periclase (MgO), Rh_Mg defect, charge -1, spin 1, about Oh symmetry by r²SCAN on HSE06 geometries → net spin magnetization summed over all Mg sites 0.01 electrons, net spin magnetization summed over all O sites 0.38 electrons, net spin magnetization summed over all Rh sites 1.62 electrons